GGA-PBEsol predicts that HgSc4As4Se [R3m] (remark: doubtful) has a hole mass (harmonic mean over directions) of 2.228 m_e.